Computed values

| formula | case | theory | remark | average static electronic dipole polarizability [Å3] |
|---|---|---|---|---|
| gaseous Te(NH2)(OtBu) | name: amido(tert-butoxo)tellurium | ωB97M-V without VV10//ωB97X-D3(BJ) | not checked against measurements | 15.4 |
| gaseous AlMe2(NC4H8) | name: dimethyl(pyrrolidino)aluminium | ωB97M-V without VV10//ωB97X-D3(BJ) | not checked against measurements | 15.9 |
| gaseous Ti(OMe)4(NHMe2) | name: (dimethylamine)tetramethoxotitanium | ωB97M-V without VV10//ωB97X-D3(BJ) | not checked against measurements | 21.4 |
| gaseous MgCp(NHtBu) | name: (tert-butylamido)(cyclopentadienyl)magnesium | ωB97M-V without VV10//ωB97X-D3(BJ) | not checked against measurements | 19.7 |
| gaseous PdCp2 | name: bis(cyclopentadienyl)palladium | ωB97M-V without VV10//ωB97X-D3(BJ) | not checked against measurements; a ground state's spin is unsure | 22.6 |
| gaseous Pt(MeCp)Me2(NH2) | name: amidodimethyl(methylcyclopentadienyl)platinum | ωB97M-V without VV10//ωB97X-D3(BJ) | not checked against measurements | 21.3 |
| gaseous VCl3(NEt2) | name: trichloro(diethylamido)vanadium | ωB97M-V without VV10//ωB97X-D3(BJ) | not checked against measurements | 21.1 |
| gaseous Zr(SiH3)(NMe2)3 | name: tris(dimethylamido)(silyl)zirconium | ωB97M-V without VV10//ωB97X-D3(BJ) | not checked against measurements | 27.8 |